According to r2SCAN ΔSCF on r2SCAN+rVV10 geometries, a C atom (bonded to 3 H and Ga, and to Ti of the surface) of intact adsorbed GaMe3 on pristine TiN(100) (adsorbate coverage of 0.86 per nm²) (remark: not checked against measurements) has an initial-state part of the C 1s shift (relative to C bonded to 3 H and Ga in gaseous GaMe3, after adding the adsorbate-free surface's work function) of -0.13 eV.